Computed values

According to r2SCAN, Si (space group P-3m1) has a volumetric mass density of 2.17 g/cm3, an energy relative to the most stable decomposition products of 113 meV atom⁻¹ and an E_coh of 4.56 eV atom⁻¹. Experimentally, Si (diamond type, Fd-3m) has a density of 2.33 g/cm³. Experimentally, Si (diamond, Fd-3m) has a cohesive energy of 456 kJ/mol.
At the r²SCAN+rVV10 level, the (001) facet of tetragonal Be4SrBaN4 (space group I4/mcm) shows an ionisation potential from a semi-local functional of 1.18 eV and an E_vac − E_CBM (semilocal DFT) of -0.22 eV.